monoclinic Ba4I5Cl3 (Pm) by PET-OMAD-S (machine-learned potential) (remark: doubtful: the cell and its end members may not have kept one structure) => ΔH_mix relative to BaCl2 (Pnma) and BaI2 (Pnma) 2.942 meV/atom